Computed values

According to PW6B95-D3(BJ)//ωB97X-D3(BJ), the gas-phase reaction Mo(CO)5 + HOSiH2OSiH2OH → MoH(OSiH2OSiH2OH)(CO)5 (second reactant: a molecular model of a pair of neighbouring silanols; surface modeled: silica) (remark: not checked against measurements; the product's new H bridges the metal and a ligand's carbon) has a heat of reaction ΔH at 298 K of 22.7 kJ mol⁻¹. At the DD-PBE0 level, a substitutional fluorine impurity (F_O) in amorphous InGaZnO4 (at an O site originally bonded to Ga at 1.82 Å, In at 2.10 Å, In at 2.11 Å, Fermi level at the conduction band minimum, against ½F2 and ½O2) (remark: a learned potential made the glass; not checked against measurements; one site in one model; includes a lasting rearrangement of the glass) shows an E^f (q = -1) of 0.18 eV. At the RPBE ΔSCF on r2SCAN+rVV10 geometries level, a Cl atom (bonded to Al, and to Mo of the surface) of intact adsorbed AlCl3 on bare Mo(110) (coverage 0.89 per nm²) (remark: its lab check passed, but had no case like this; at best metastable, as a reacted form is lower) shows a binding energy of the Cl 2p3/2 photoemission line (zero at the Fermi level, calibrated using one measured line) of 198.93 eV. At the PBE0-D3(BJ)//ωB97X-D3(BJ) level, the gas-phase ion-pair formation e⁻ + GeCl3(SMe) → GeCl2(SMe)⁺ + Cl⁻ + e⁻ (remark: not checked against measurements) shows a 0 K thermochemical threshold energy of 7.86 eV. According to optB88-vdW//rev-vdW-DF2, Cl atom transfer from adsorbed Al(CH3)3Cl to the Al-terminated RuAl(100) surface, leaving Al(CH3)3* (remark: the same calculation in rev-vdW-DF2 missed its lab check; an adsorbate has partly split) has an activation energy (Ea) relative to the adsorbed reactant state of 0.01 eV. At the transition-state theory on ωB97M-V//r2SCAN+rVV10 level, the reaction O-H* + O-Zr(NMe2)3* → (O)2Zr(NMe2)2* + HNMe2 (later ligand exchange; following O-H* + Zr(NMe2)4 → O-Zr(NMe2)3* + HNMe2; the grafted Zr is bonded to one O and two OH of the surface) on (0001)-oriented α-Al2O3 with a hydroxylated surface, 15.3 bridge-bonded OH per nm² (1.37 nm² cell) (remark: r2SCAN+rVV10 missed its lab check on barriers; the products lie above the transition state) shows a log k (base 10, s⁻¹), 100 °C of 11.4, a log k (base 10, s⁻¹), 200 °C of 11.7, a log k (base 10, s⁻¹), 300 °C of 11.8 and a log k (base 10, s⁻¹), 400 °C of 11.9. At the ωB97X-D3(BJ) level, gaseous ZnEt(iPr) (name: ethyl(isopropyl)zinc) shows a Hirshfeld charge on Zn of 0.48 e, a total Hirshfeld charge of the C₂H₅ ligand of -0.24 e and a Hirshfeld charge q(iPr) of -0.24 e. At the RPBE level, the BH3 adsorption complex on clean W(110) (coverage 0.88 per nm², intact) (remark: the same calculation in r2SCAN+rVV10 missed its lab check) shows a binding energy relative to ½ B2H6 (negative = more stable than ½ B2H6) of -1.73 eV.